DFT results

Task: estimate the transition-state theory on r2SCAN+rVV10 result for the reaction HfI4 → HfI4* (between the inhibitors) at a full inhibitor layer of bis(dimethylamino)dimethylsilane (bound by SiMe2(NMe2)2 → SiC6H17N2* + ½ H2; 1.9 per nm²) on bare Ru(0001) (1.57 nm² cell, gas at 10 Pa) (remark: not checked against measurements; from a constrained structure, not a true saddle; the inhibitors move aside, over an unknown barrier; the top may be a constrained point on the way into the layer; with estimated vibrations).
Answer: lg(r_net / s⁻¹) per site, competing pathways excluded, T = 150 °C -1.2, lg(r_net / s⁻¹) per site, competing pathways excluded, T = 250 °C -1.2 and lg(r_net / s⁻¹) per site, competing pathways excluded, T = 350 °C -1.2

Q: What does HSE give for a germanium substitutional neighboring a zinc substitutional (GeSi–ZnSi) in Si-I (charge 0, spin 1, about Cs symmetry, nucleus: Si with 3 Si at 2.33 to 2.35 Å and 1 Zn at 2.44 Å, 3.92 Å from the atom with the most spin, mean of 2 alike) (remark: the ground state is unsure; the isotropic part lacks core polarization)?
A: The ²⁹Si HFC A_xx (principal value of smallest magnitude) is -22.8 MHz, the ²⁹Si hyperfine parameter A_2 (principal values ordered by magnitude) is -23.6 MHz and the largest-magnitude principal value of the ²⁹Si hyperfine tensor is -68.2 MHz.